Calculated properties

According to r²SCAN+rVV10, FeNi3(110) [Pm-3m]/GeTe(110) [Fm-3m] has a shortest distance across of 2.25 Å and an interface dipole of 0.19 eV.

According to r²SCAN+rVV10, Pm-3m HoTl(110) on C2/c Y2SiO5(20-1) has a shortest distance across of 2.17 Å and an interface dipole of 1.59 eV.

At the r²SCAN+rVV10 level, MgAu(100) [Pm-3m]/ZnSb2O6(100) [P4_2/mnm] shows a shortest distance across of 1.94 Å and an interface dipole of -3.04 eV.

According to r²SCAN+rVV10, P63/mmc Ti(10-10) on Aea2 Si2CN4(100) has a shortest distance across of 2.05 Å and an interface dipole of -0.74 eV.

At the r²SCAN+rVV10 level, MoN(10-11) [P6_3mc]/ZnAs(001) [Pbca] shows a shortest distance across of 2.01 Å and an interface dipole of -0.56 eV.

At the r²SCAN+rVV10 level, Pm-3m TbHg(110) on P-3m1 Mg3Nb6O11(11-20) shows a shortest distance across of 2.13 Å and an interface dipole of 0.22 eV.

At the r²SCAN+rVV10 level, TaS2(0001) [P6_3/mmc]/Y3Al5O12(100) [Ia-3d] shows a shortest distance across of 1.54 Å and an interface dipole of 1.20 eV.

At the r²SCAN+rVV10 level, PrMg(100) [Pm-3m]/BaTiO3(100) [P4mm] shows a shortest distance across of 2.53 Å and an interface dipole of -1.68 eV.